Within PET-OMat-S (machine-learned potential), PtCoCu4Ni2 (#123) is found to have an energy of mixing from PtCoNi6 and PtCoCu6 in the P4/mmm structure of 37.22 meV/atom.